DFT results

r²SCAN run on Ni₇Ga (#187) finished: interband ε2 (0.5 eV) = 138, interband ε2 (0.75 eV) = 62, interband ε2 (1 eV) = 43, interband ε2 (1.25 eV) = 34, interband ε2 (1.5 eV) = 27, interband ε2 (2 eV) = 22
r²SCAN run on LaMg₂GaGe (#107) finished: interband ε2 (0.5 eV) = 66, interband ε2 (0.75 eV) = 34, interband ε2 (1 eV) = 21, interband ε2 (1.25 eV) = 22, interband ε2 (1.5 eV) = 19, interband ε2 (2 eV) = 19
r²SCAN run on MoAl (#129) finished: interband ε2 (3 eV) = 30, interband ε2 (5 eV) = 15
r²SCAN+rVV10 run on Cu2ZrTe3 (C2/m) finished: interband ε2 (3 eV) = 9.5, interband ε2 (5 eV) = 9.3